## HfNb2TiO8 (space group Cmm2)
MACE-MPA-0 (machine-learned potential) results
bulk modulus: 196 GPa

## monoclinic GePdZr (space group P21/m, monoclinic), (010) surface, film thickness 3.9 Å
r²SCAN+SOC results
remark: doubtful: it includes the strain energy of another functional's geometry
surface energy: 1.8 J/m2